Computed values

Within HSE06 hybrid DFT, CaPtGe (0 0 1) [P21/c] (3.5 Å film) is found to have an average DOS within approximately ±0.2 eV of the Fermi level of 0.243 states/eV per atom.
Neutral Pd on the Au site (8-fold site) in SrPdAu4 [P-6m2] (36-atom cell, from the pure elements) was studied in r2SCAN meta-GGA, where its formation energy equals -0.2 eV.
Within r2SCAN meta-GGA, Nb replacing Hf in Hf4Co7Ge6 [Im-3m] (1 in 8) (remark: doubtful: the cells may be in different spin or electronic states, so their differences needn't come from the stated change) is found to have an average DOS within approximately ±0.4 eV of the Fermi level of 0.462 states/eV per atom.
Within HSE06 hybrid DFT, SrNi4Sn2 (1 0 1) [I4/mcm] (13.7 Å film) is found to have a work function φ of 3.6 eV.
Within DFT (PBEsol), Mg substituting for In (6-fold site) in In7Sn3 [P63mc] (1 in 28) is found to have an average DOS within approximately ±0.4 eV of the Fermi level of 0.493 states/eV per atom.
Within r2SCAN meta-GGA, neutral Ba on the Sr site in Ba2SrAg2 [P4/mbm] (30-atom cell) is found to have a mean outward relaxation of the nearest neighbours around the defect of 0.053 angstrom and a maximum change in position of a host atom of 0.053 angstrom.
Pb replacing Ga in UGa3 [Pm-3m] (1 in 24) was studied in DFT (PBEsol), where its substitution energy E_sub equals 0.7 eV.
Within DFT (PBEsol), Co4NiAl3 (11-20) [R3m] (3.9 Å film) is found to have a surface energy γ of 2.1 J/m2.
Within DFT (PBEsol), Cd4ZnS5 (1 0 0) [Imm2] (6.1 Å film) is found to have a surface energy γ of 0.5 J/m2.
Within r²SCAN0, Te replacing Se (next to 3 Hf) in Hf3ZrS4Se4 [P2/m] (1 in 8) is found to have a theoretical max. energy gap near E_F of 1.768 eV and a theoretical HOMO-LUMO gap of 1.768 eV.
Within HSE06 hybrid DFT, Ir2PdSi2 (1 0 0) [P4/mbm] (14.0 Å film) is found to have a work function φ of 5.0 eV.
Within PBE0-1/3, the neutral La vacancy in LaSeCl [Pnma] (24-atom cell) is found to have a theoretical HOMO-LUMO gap of 1.954 eV, a net μ_spin per cell of 1 μB and a largest atomic spin magnetic moment of 0.194 μB.
Within HSE06 hybrid DFT, Ba2Bi2S5 (1 1 0) [C2/m] (9.7 Å film) is found to have a theoretical E_g (direct) of 2.110 eV.
Within DFT-LDA, the (110) surface of RhBi4 [P4/nbm] (6.6 Å film) is found to have a work function φ of 4.0 eV.
Within r²SCAN+SOC, Y5Ge3 [P63/mcm] is found to have an average DOS within approximately ±0.4 eV of the Fermi level of 0.528 states/eV per atom.
NbCoSi [F-43m] was studied in DFT-LDA, where its theoretical energy gap equals 0.8 eV.
HfTiZr2Co2Si4 [C222] was studied in PBEsol+DMFT, where its theoretical energy gap equals 0.0 eV.
Within DFT (PBEsol), In2Ga3As3Sb2 (1 0 0) [Imm2] (8.5 Å film) is found to have a theoretical E_g (direct) of 0.726 eV.
The (001) surface of Ni4Al [I4/m] (3.5 Å film) was studied in EAM (force field), where its surface energy γ equals 2.2 J/m2.
Within DFT (PBEsol), a neutral H interstitial in InAs [P42/mnm] (32-atom cell, In-rich) (remark: doubtful) is found to have a formation energy of 0.9 eV.
Within PET-OMat-S (machine-learned potential), CrTiSiN [R3m] (remark: without LO-TO splitting) is found to have a highest phonon wavenumber at q = 0 (without LO–TO splitting) of 641 1/cm.
Within vdW-DF-C09, niobium(IV) selenide [P63/mmc] is found to have an average DOS within approximately ±0.4 eV of the Fermi level of 0.628 states/eV per atom.
A film, in (11-20) orientation, of LaY4Al2 (about 8 Å thick (on the ordered crystal's own axes), with Ga for the outermost Al) was studied in HSE12, where its average DOS within approximately ±0.2 eV of the Fermi level equals 0.728 states/eV per atom.
CaCu4Zn4 [I4/m] was studied in DFT (PBEsol), where its lowest zone-center optical phonon frequency (negative if imaginary) equals 41.51 1/cm.
Within HSE12s, YCoF5 [C2/c] is found to have a theoretical max. energy gap near E_F of 6.594 eV, a theoretical HOMO-LUMO gap of 6.594 eV and a largest atomic spin magnetic moment of 2.754 μB.
Within DFT-LDA, ScZrN2 [P4/mmm] is found to have an average DOS within approximately ±0.2 eV of the Fermi level of 0.230 states/eV per atom and a ⟨v_F⟩ of 8.700 10⁵ m/s.
Within r2SCAN meta-GGA, the (010) surface of VMoAs4 [Cm] (4.9 Å film) is found to have an average DOS within approximately ±0.2 eV of the Fermi level of 0.609 states/eV per atom.
Within r²SCAN+rVV10, nickel(II) selenite [Pnma] (remark: not the ground state) is found to have a magnetic moment per atom of 0.4 μB/atom.
Within DFT (PBEsol), ZrNb2Co4Ge4 [Immm] is found to have an average volume per atom of 14 Å3/atom.
P replacing Si (site 3 of 5) in SiGe [Pmm2] (1 in 16) was studied in r²SCAN+rVV10, where its theoretical max. energy gap near E_F equals 0.583 eV and its theoretical HOMO-LUMO gap equals 0.000 eV. As measured, Si0.5Ge0.5 (alloy, amorphous) has an optical gap of 1.45 eV (film, hydrogenated a-Si,Ge:H, about 50 at.% Ge, glow discharge, Tauc plot).
The neutral Pd vacancy (14-fold site) in YPd8Cu4 [C2/m] (26-atom cell) was studied in r2SCAN meta-GGA, where its mean outward relaxation of the nearest neighbours around the defect equals -0.012 angstrom and its maximum change in position of a host atom equals 0.196 angstrom.
Within DFT (PBEsol), Pt replacing Ni (site 4 of 5) in MoNi14Ge [P4/mmm] (1 in 28) (remark: doubtful: the average over energy may be far from the value at the Fermi level itself, and can even change the other way) is found to have a spin polarization around the Fermi energy of -28.86 %.